formula & space group & case & functional & result \\
\hline
Cd$_6$SSe$_2$Te$_3$ & Pmm2, no. 25 & Cl on the Se site (ClSe), 1 of 4 replaced & HSE06 & calculated width of the largest electronic gap close to E$_F$ 1.083 eV; calculated energy gap between occupied and unoccupied states 0.000 eV \\
Y$_2$CBr$_2$ & R$\bar{3}$m, no. 166 & free-standing 2D crystal, 3-layer & optB88-vdW & ionisation energy 6.07 eV \\
Ba$_2$LaTi$_3$O$_9$ & P2/m, no. 10 & Nb on the Ti site (NbTi) (site 2 of 2), 1 of 6 replaced & r²SCAN & unit-cell parameter a 5.657 Å; unit-cell parameter b 3.986 Å; cell length c 8.934 Å; ⟨d⟩ from the doped site to its 6 NNs 2.015 Å; change in average atomic volume 1.564 % \\
Li2CaI4 & C2/m & (110) surface, 8.6 Å film & LAK & electron affinity χ 2.47 eV \\